Calculated properties

formula  system  theory  remark  log10 of that cell's dilute-gas permeability in mol/(m s Pa) at 25 °C  log10 of that cell's dilute-gas permeability in mol/(m s Pa) at 200 °C  log10 of that cell's dilute-gas permeability in mol/(m s Pa) at 400 °C
GeS2 glass  one N2 molecule, in the limiting constriction of one cell, whose centre lies 2.45 Å from the nearest atom of the undistorted network, shortest contact 3.10 Å for N···S  transition-state theory on r²SCAN+rVV10  not checked against measurements; a learned potential made the glass; the top is approximate, as no saddle converged; uncertain by an order of magnitude or more; a real film may be far more permeable  -23.6  -20.3  -18.5